Calculated properties

r2SCAN gives the As$_\text{Ge}$ defect in tetragonal GaGeV$_4$ (space group P4/mmm) (1 in 4) a mean density of states in a window of roughly ±0.4 eV centred on E$_F$ of 0.693 states/eV per atom. LDA predicts that the Y$_\text{La}$ defect (12-fold site) in tetragonal BiCu$_2$La$_5$ (space group I4/mcm) (1 in 20) (remark: doubtful: the cells may differ in a second way, such as a distortion that only some of them made, so their differences needn't come from the stated change) has a mean density of states in a window of roughly ±0.4 eV centred on E$_F$ of 1.125 states/eV per atom.